Computed values

compound  space group  case  method  remark  result
trigonal GaLaTeO<sub>6</sub>  P312, No. 149  -  r2SCAN meta-GGA  -  calculated min. direct gap 4.17 eV
monoclinic IrMn<sub>3</sub>Sc<sub>2</sub>(100)  C2/m, No. 12  -  r2SCAN meta-GGA  -  surface energy 1.85 J m-2
orthorhombic Bi<sub>2</sub>Sr<sub>3</sub>O  Cmcm, No. 63  -  r2SCAN+rVV10  -  formation energy per atom -1.66 eV/atom
B31 NiSi  -  hydrogen at an interstitial site  revTPSS  -  binding energy E<sub>b</sub> of one inserted H atom -1.17 eV; excess volume of the cell with one added H atom over the pristine cell 4.2 Å3; net spin moment change of the simulation cell after inserting one hydrogen atom 0.00 μ_B
Sc2HfSe4  Cmmm  (010) surface  r2SCAN meta-GGA  -  E<sub>vac</sub> − E<sub>F</sub> 4.09 eV
hexagonal Al<sub>3</sub>Ni<sub>2</sub>Th  P6/mmm, No. 191  -  r2SCAN meta-GGA  -  rms Fermi velocity 5.87 10⁵ m/s; plasma frequency along the a axis 5.01 eV; intraband plasma frequency for b-axis polarisation 5.01 eV; plasma frequency ω<sub>p</sub> along c 4.28 eV
hexagonal TaScN<sub>2</sub>  P6<sub>3</sub>/mmc, No. 194  -  HSE06 hybrid DFT  -  net magnetization 0.00 μ_B/atom
orthorhombic Ti<sub>2</sub>PbBaO<sub>6</sub>  Amm2, No. 38  -  r2SCAN meta-GGA  -  ρ<sub>calc</sub> 6.83 g/cc; energy above the lowest-energy combination of other phases 3 meV atom⁻¹; cohesive energy (E<sub>coh</sub>) 6.10 eV/atom
rhombohedral Al<sub>4</sub>Hf<sub>2</sub>C<sub>5</sub>  R-3m, No. 166  zinc at an interstitial site  r2SCAN meta-GGA  -  binding energy E<sub>b</sub> of one inserted Zn atom -1.52 eV; voltage for inserting one zinc atom -0.76 V; excess volume of the cell with one added Zn atom over the pristine cell 8.0 Å3; net spin moment change of the simulation cell after inserting one zinc atom 0.00 μ_B
orthorhombic Ru<sub>7</sub>TiO<sub>16</sub>  Immm, No. 71  -  r2SCAN meta-GGA  -  formation energy per atom -1.44 eV/atom
orthorhombic Sm<sub>4</sub>O<sub>4</sub>Se<sub>3</sub>(100)  Amm2, No. 38  -  band alignment in G0W0 (on r2SCAN's bands)  a learned potential puts a cut that couldn't be used 0.13 J/m² lower; 4f levels left out  G₀W₀ ionisation potential (IP) 5.76 eV; EA (G0W0) 3.29 eV; VBO relative to Si (G_0W_0, lowest-energy facet, positive for a VBM below that of Si) -0.18 eV; G0W0 min(CBO, VBO) vs. Si -0.18 eV; ΔE<sub>c</sub> relative to Si (G₀W₀, lowest-energy surface) 1.32 eV
YCrB4-type AlYbB<sub>4</sub>  -  -  r2SCAN meta-GGA  -  net magnetization 0.00 μ_B/atom